{"formula": "Tl2VO4(AsO4)", "sg": "Amm2", "xc": "r2SCAN+rVV10", "static relative permittivity ε_s entering the polaron model": 11.6, "⟨ħω_LO⟩ [meV]": 49}